First-principles data

Formula  System  Method  Remark  Adsorbed-product state energy with respect to the isolated reactants [eV]
clean Cu(111) surface  reaction Hf(OiPr)4 → Hf(OiPr)3* + OiPr* (Hf(OiPr)4 = tetraisopropoxohafnium), A = 1.48 nm² per cell  optB88-vdW//r2SCAN+rVV10  not checked against measurements  -1.40